ScCo3GeC in #191 by DFT (r2SCAN) (remark: metallic, and in good metals electrons carry most of the heat) => ratio of bulk modulus to shear modulus 1.96, speed of longitudinal sound waves 6.93 km/s, transverse acoustic velocity 3.82 km/s, average elastic wave velocity vm 4.26 km/s, characteristic Debye temperature Θ 562 K, κL,min 1.6 W/m-K
K3La3SnS8 in R-3m by r²SCAN+rVV10 => electron DOS effective mass 0.49 m_0, effective conduction band density of states (300 K) 8.7e+18 per cm³, energy separation between the two lowest conduction bands 1.94 eV, valence-band hole effective mass 2.1 m_0, hole DOS effective mass 4.1 m_0, effective valence band density of states (300 K) 2.1e+20 per cm³
K3La3HfS8 in #166 by r²SCAN+rVV10 => first-neighbor distance r(Hf–S) 2.59 Å, first-neighbor distance r(La–S) 2.86 Å, first-neighbor distance r(K–S) 3.18 Å
CrSbS2 in #11 by DFT (r2SCAN) => formation energy -0.68 eV per atom
Y2MgPtO6 in #146 by DFT (r2SCAN) => E_above_hull 81 meV per atom, cohesive energy Ec 5.99 eV per atom, ρ 6.87 g/cm^3, ΔEf with SOC -2.728 eV per atom
CeNi5Sn in #194 by DFT (r2SCAN) => plasma frequency 1.60 eV, rms Fermi velocity ⟨v_F²⟩^(1/2) 1.40 ×10⁵ m/s, ρ0λ product 28.6 ×10⁻¹⁶ Ω m², minimum plasma frequency 1.54 eV, largest intraband plasma frequency 1.71 eV, ρ0λ along the best axis 26.2 ×10⁻¹⁶ Ω m²
Zn4MnSe4S in #44 by DFT (r2SCAN) => S 3p electron count per atom (filled states) 5.2, DOS-weighted average of E − E_VBM over occupied S 3p states -2.99 eV
C14H16N14Zn in #12 by r²SCAN+rVV10 => electron DOS effective mass 2.2 m_0, effective conduction band density of states (300 K) 8.4e+19 per cm³, energy separation between the two lowest conduction bands 0.14 eV, valence-band hole effective mass 9.3 m_0, hole DOS effective mass 10 m_0, effective valence band density of states (300 K) 8.2e+20 per cm³